DFT results

1. a-SiO2 after densification, one Ar atom, at the bottleneck of one simulation cell, within a ring of 8 Si and 8 O, centered 1.9 Å from the nearest atom of the unperturbed glass, shortest contact Ar···O 2.49 Å: r2SCAN+rVV10 (remark: the glass is a bond-switching model) length of the hop over the barrier 3.1 Å, largest net move of an atom of the glass in the hop over the barrier 0.5 Å, barrier of that single hop from its shallower side (at coarser settings) 0.40 eV, barrier of that single hop from its deeper side (at coarser settings) 1.28 eV